Simulation summary

[Boltzmann equation in PET-MAD, on a structure that the potential relaxed and DFT didn't] Mg2ZnS3 in #9, temperature: 300: MLIP-BTE ratio of four-phonon to total scattering for heat-conducting modes at T = 300 K = 7.0 %, phonon mean free path at which the normalized cumulative κL reaches 0.5 (BTE with an MLFF, T = 300 K) = 103.8 nm, a-axis lattice thermal conductivity at 300 K (BTE, machine-learned potential) = 15.47 W m⁻¹ K⁻¹, κ_lat along the b axis at 300 K from the phonon Boltzmann equation with a machine-learned potential = 12.28 W m⁻¹ K⁻¹, c-axis κ_lat at 300 K from Boltzmann transport with a machine-learned force field = 15.75 W m⁻¹ K⁻¹
[r2SCAN+rVV10] Ca3Nb2O8 in #12: E_form = -3.16 eV/atom
[r2SCAN+U] Sr3Cu2O5 in Immm: density = 5.58 g/cm³, formation energy with respect to competing phases = 4 meV atom⁻¹
[r2SCAN meta-GGA] Au6Zn8Sn in R-3, (12-32) surface: specific surface energy = 0.76 J/m^2
[r2SCAN meta-GGA] half-Heusler YNiSb: density = 7.05 g/cm³, formation energy with respect to competing phases = -57 meV atom⁻¹, cohesive energy = 4.76 eV/atom
[r2SCAN+rVV10] Sr2Pd3Bi5 in #72, (110)-oriented surface: specific surface energy = 0.61 J/m^2
[r2SCAN meta-GGA] Cs2S5 in P212121: optical dielectric constant calculated with r2SCAN = 3.79
[r2SCAN meta-GGA] CaCdO2 in #123: density = 5.73 g/cm³, formation energy with respect to competing phases = 2 meV atom⁻¹